Simulation summary

P_S in free-standing monolayer 2H-WS2 under 4% biaxial tensile strain by dielectric-dependent range-separated hybrid r2SCAN → highest stable charge 0.00 e, lowest stable charge -1 e
galena (lead(II) sulfide), point defect Si_S by r2SCAN+rVV10 with HSE06 band edges (remark: such peaks were too low in GaN; this method missed its lab check on levels) → emission peak if radiative (electron capture at charge -1) 0.47 eV
amorphous SiO2 surface carrying 4.1 × 10¹⁴ OH/cm², band of the antisymmetric deformation of CH3 bonded to C (mixed with the bend of CH bonded to two C and Ru; 3 modes per cell) at the reacting site before the step O-H* + O-Ru(EtCp)* → (O)2Ru* + EtCpH (earlier: Ru(EtCp)(dmpd) binds at O-H and loses dmpd as Hdmpd; dmpd = 2,4-dimethylpentadienyl), 1.5 nm² cell by r2SCAN+rVV10 (remark: one small patch, and a learned potential made the glass) → share of the named motion in the band 50 %
a-InGaO (In:Ga = 1:5), O atom (of a hydroxyl; neighbours Ga at 1.87 Å (which has 4 O), In at 2.19 Å (5 O); H at 0.999 Å; 1.0 Å from the defect) at interstitial H (charge +1; as a hydroxyl; nearest metals Ga at 2.4 Å, In at 2.6 Å, Ga at 2.7 Å, Ga at 2.9 Å and Ga at 3.0 Å) by HSE06 ΔSCF on r2SCAN geometries (remark: a learned potential made the glass; without the cell's charged background, about 0.2 eV higher per unit of positive charge) → core-level O 1s binding-energy shift (relative to its element's mean in the defect-free film) 1.26 eV
zinc sulphide in #216, Hg_Zn at the (111) intrinsic stacking fault, charge 0 by HSE06 on r2SCAN geometries (remark: not checked against measurements) → segregation energy (on the site nearest the fault plane, negative if bound) -0.003 eV, segregation energy (on the lowest site near the fault, negative if bound) -0.008 eV
thallium substituted into the Σ9 (221)[1-10] symmetric tilt grain boundary of fcc gold, one Tl atom per 0.51 nm² of boundary, pulled along its normal at 0 K with the lateral lattice held, 76-site bicrystal 5.8 Å across at its narrowest with boundaries 13 Å apart by DFT-r2SCAN (remark: a rearranged structure's, as it gave way in part first, so it may depend much on the loading steps) → mean lateral stress (at the highest normal stress, tension positive) 9.0 GPa, shear stress on the boundary plane (at the highest normal stress) 0.1 GPa
diffusion of carbon along the Σ3 (111)[1-10] symmetrical tilt grain boundary in face-centered cubic iridium by DFT-r2SCAN (remark: this method missed its lab check) → activation energy including any defect formation (along [1-10]) 1.20 eV, activation energy including any defect formation (along [11-2]) 1.20 eV, activation energy in the easiest direction minus the bulk's -0.34 eV, activation energy in the easiest direction minus the bulk's, plus the segregation energy -0.32 eV
HfO2(-111) (monoclinic, chlorinated surface, 9.2 Cl/nm²), reaction Hf(CH3COO)2* + 2 Cl* → Hf vacancy + HfCl2(CH3COO)2(g) at a top Hf atom (originally bonded to 4 O and 3 Cl), 1.31 nm² cell by rev-vdW-DF2//r2SCAN+rVV10 (remark: not checked against measurements; includes the strain of a crowded layer; may include a rearrangement of the surface) → desorption energy of the etch product 2.31 eV
ZB Zn0.67Mg0.33O containing indium dopants on 12.5% of cation sites and compensating cation vacancies at a site fraction of 6.25%, stress-free, one quasi-random Zn23Mg16In6O48 cell by DFT-PBEsol (remark: not checked against measurements) → lattice constant a 4.582 Å
a-InZnO (In:Zn = 2:1), O atom (neighbours Zn at 1.86 Å (which has 4 O), Zn at 1.90 Å (4 O), In at 2.09 Å (6 O); 2.34 Å from the defect) at interstitial H (charge -1; as H on metal; nearest metals In at 1.9 Å, In at 2.0 Å, Zn at 2.5 Å, Zn at 2.8 Å and In at 3.0 Å) by r2SCAN ΔSCF (remark: not checked against measurements; a learned potential made the glass; usually not the lowest form at this charge; without the cell's charged background, about 0.2 eV higher per unit of positive charge) → core-level O 1s binding-energy shift (relative to its element's mean in the defect-free film) -0.60 eV
InAs (F-43m) with Hf on 3.12% of the In sites (5.6×10²⁰ cm⁻³), periodic array of neutral dopants, at the undoped r2SCAN+rVV10 lattice, no spin-orbit coupling by LAK on r2SCAN geometries (remark: the same calculation in HSE06 missed its lab check; dopant states pin the Fermi level, so the carrier count is an estimate) → rise of the absorption edge (undoped host with as many electrons in rigid bands) 0.964 eV, optical effective mass (undoped host with as many electrons in rigid bands) 0.206 m_e, unscreened plasma energy (undoped host with as many electrons in rigid bands) 1.00 eV
Al(C2H5)(EtCp) adsorbed on Al-terminated NiAl(100) by optB88-vdW//rev-vdW-DF2 (remark: the same calculation in rev-vdW-DF2 missed its lab check; an adsorbate's ring lies on the surface, and has nearly left its metal; some starts fell apart, so it may be short-lived) → formation energy (against Al(s), CH4(g) and H2(g)) 5.78 eV
the reaction SiHCl3* → SiHCl2* + Cl* on Co/Si-terminated CoSi(100) precovered with 8.5 Cl per nm², 1.17 nm² cell by r2SCAN+rVV10//rev-vdW-DF2 (remark: the same calculation in rev-vdW-DF2 missed its lab check on clean surfaces' barriers; the surface itself rearranges; the saddle has no imaginary mode on a rigid slab; the layer rearranges into a higher form than its reference, and a lower one may exist; the slab's lower magnetic state isn't used) → activation barrier from the adsorbed reactant 2.65 eV
product complex of the gas-phase protolysis TaH3Cp2 + N2H4 → TaH3(NH2NH)Cp + CpH, singlet by PBE0-D3(BJ)//ωB97X-D3(BJ) (remark: not checked against measurements) → enthalpy at 298 K relative to the separated reactants 73.7 kJ/mol
MoSi2 in I4/mmm, cleavage through a sheet of Hf on Mo sites in the (001) plane, C11b structure, 2.44 Hf per nm² or 1 per 4 primitive cells of the plane, neutral cell, cut between atomic planes 1.33 Å apart, with Si outermost on both sides, with Hf on the relaxed surface after cleaving by DFT-r2SCAN → work function (of the face with Hf) 4.33 eV
AlSc in #221, point defect He_i, under 1 bar of He, if no compound forms by r2SCAN+rVV10 on rescaled r2SCAN geometries (remark: not checked against measurements) → log10 of the solubility in He atoms per host atom (100 °C) -46.0, log10 of the solubility in He atoms per host atom (400 °C) -28.2, log10 of the solubility in He atoms per host atom (800 °C) -19.9
O vacancy plus Cl close to the interface between orthorhombic-phase HfO2(100) and amorphous SiO2, 0.3 Å into the orthorhombic HfO2 from interface 1 by HISS (remark: one site in one model; the passivant doesn't stay bonded at the defect; its depth differs with its charge; not checked against measurements) → binding energy (positive if bound) relative to a free Cl atom (Fermi level at the VBM of orthorhombic HfO2) 2.92 eV
P atom inserted into amorphous Ti35Al15N50, relaxed from the largest voids, mean over sites by RPBE on r2SCAN geometries (remark: not checked against measurements; a learned potential made the glass) → solution energy (against bulk P) 0.13 eV
beta-silicon nitride, C_Si–Al_Si, net spin 1 μB at charge 0 and 0 μB at charge -1, in a metastable form at charge -1 by HISS (remark: such values missed their lab check) → relaxation energy (charge 0, from the geometry of charge -1) 0.99 eV, Huang Rhys factor (charge 0, from the geometry of charge -1) 13, effective phonon energy (charge 0, along the 0/-1 configuration coordinate) 67 meV, relaxation energy (charge -1, from the geometry of charge 0) 1.05 eV, Huang Rhys factor (charge -1, from the geometry of charge 0) 13, effective phonon energy (charge -1, along the 0/-1 configuration coordinate) 73 meV
zircon (ZrSiO4), point defect Ru_i by DFT-r2SCAN (remark: the spin is unsure; a lower state may be missing) → unpaired electrons (charge -2) 0.0, local moment on the Ru atom (charge +5, in its PAW sphere) 1.83 μB, local moment on the Ru atom (charge +4, in its PAW sphere) 1.46 μB, local moment on the Ru atom (charge +3, in its PAW sphere) 0.80 μB, local moment on the Ru atom (charge +1, in its PAW sphere) 0.82 μB
a-GaZnO (Ga:Zn = 5:1), O atom (bonded to 2 Ga and 1 Zn; 3.08 Å from the defect) at interstitial H (charge -1; as H on metal; nearest metals Ga at 1.5 Å, Ga at 2.4 Å, Ga at 2.6 Å, Ga at 3.0 Å and Ga at 3.1 Å) by LAK on r2SCAN geometries (remark: such values missed their lab check; a learned potential made the glass; usually not the lowest form at this charge) → quadrupole coupling C_Q of ¹⁷O 5.36 MHz
Ta in P42/mnm, H migration by the interstitial mechanism by RPBE on rescaled r2SCAN geometries (remark: the same calculation in r2SCAN missed its lab check on activation energies) → migration barrier for diffusion in three dimensions (without zero-point energy) 0.48 eV, migration barrier for diffusion in three dimensions (with zero-point energy from r2SCAN) 0.48 eV
P atom inserted into amorphous TiSi, relaxed from the largest voids, mean over sites by DFT-r2SCAN (remark: a learned potential made the glass) → Bader charge of P (at rest) -1.67 e, Bader volume of P (at rest) 19.1 Å³, magnetic moment of P (at rest) 0 μB, distance from P to its nearest atom (at rest) 2.29 Å
diffusion of zinc along the Σ3 (111)[1-10] symmetrical tilt grain boundary in face-centered cubic copper by DFT-r2SCAN (remark: this method missed its lab check) → activation energy including any defect formation (along [1-10]) 1.88 eV, activation energy including any defect formation (along [11-2]) 1.88 eV, activation energy in the easiest direction minus the bulk's -0.03 eV, activation energy in the easiest direction minus the bulk's, plus the segregation energy -0.03 eV
hydrogenated amorphous silicon carbide (SiC:H) with 42% H (modelled as Si40C44H60), reaction Si-C + HCl → Si-Cl + H-C of one molecule with one Si-C bond, at one 1.89 Å bond picked for a low product, with the attacked Si bonded to 4 C, and the leaving C to 1 H and 3 Si at angles of 84°, 113° and 116° to the bond by rev-vdW-DF2 on r2SCAN+rVV10 geometries (remark: barely checked against measurements; the glass is a bond-switching model; probably about 0.2 eV too low, to judge by coupled cluster on molecules) → transition-state energy (relative to the free gas and the empty glass) 1.52 eV, activation barrier (from the molecule's lowest state beside the bond) 1.41 eV
ZB indium(III) phosphide, point defect Cu_In, net spin 1 μB at charge -1 and 0 μB at charge -2 by r2SCAN + one-dimensional multiphonon theory with HSE06 coupling (remark: other routes probably dominate; such values missed their lab check badly, and real capture can be far faster) → direct multiphonon capture cross-section at 300 K (electron capture at charge -1) 3.6e-23 cm²
dissociation of adsorbed AlCl3 into adsorbed AlCl2 and Cl on Al/Sc-terminated Al3Sc(111) with 16.4 preadsorbed Al atoms per nm², 1.16 nm² cell by harmonic transition-state theory on rev-vdW-DF2 (remark: this method missed its lab check on clean surfaces' barriers; the surface itself rearranges; an adsorbed state may be short-lived; may be too fast, as any rise to the separated fragments isn't counted; further bonds break past the saddle) → log10 of the forward rate constant in s⁻¹ (200 °C) 7.8, log10 of the forward rate constant in s⁻¹ (300 °C) 8.7, log10 of the forward rate constant in s⁻¹ (400 °C) 9.3
an As dangling bond (backed by two Ga and one As) near the interface of Al2O3 on As-terminated GaAs(001), 1.2 Å into the GaAs from interface 1, the upper As-terminated (001) face of GaAs against Al2O3, total charge 0, reaction: As-H → bare As + H in a nearby bond by DFT-r2SCAN (remark: one path at one site in one model; not checked against measurements) → forward barrier 1.03 eV
surface-bound Rh(CF3C(O)CC(CF3)O) on rhodium (100) by rev-vdW-DF2 (remark: this method missed its lab check; a bond is so stretched that an adsorbate may be little more than its pieces; a ligand is bound by another atom than usual) → formation energy (against Rh(s), H2O(g), CH4(g), HF(g) and H2(g)) 9.14 eV
Ti-substituted Pca2₁ ZrO2, 12.5% of cation sites, clamped to the polar phase's (001) plane at 0% biaxial strain, in its own lowest orientation, one quasi-random Zr28Ti4O64 cell by DFT-r2SCAN (remark: not checked against measurements) → shortest edge of the pseudocubic cell 5.030 Å, middle edge of the pseudocubic cell 5.074 Å, longest edge of the pseudocubic cell 5.295 Å
O vacancy with added 2 F near the interface of SiO2 on Si0.75Ge0.25(001) strained to Si, 5.6 Å into the amorphous SiO2 from interface 1 by DFT-r2SCAN (remark: one site in one model; its depth differs with its charge; not checked against measurements) → passivation reaction energy (negative if exothermic) exchanging atoms with F2 molecules (Fermi level at mid-gap of Si0.75Ge0.25) -9.73 eV, passivation reaction energy (negative if exothermic) from 2 HF, releasing H2 (Fermi level at mid-gap of Si0.75Ge0.25) -4.09 eV
reaction Co(acac)2(g) + 1.269 Al(CH3)3(g) → Co(s) + 1.269 Al(acac)(CH3)2(g) + 0.6538 CHCCHCO(g) + 0.4038 CO2(g) + 1.904 CH4(g), acac: acetylacetonate by ωB97M-V with measured sublimation enthalpies (remark: this method missed its lab check) → reaction enthalpy at 298 K -1.47 eV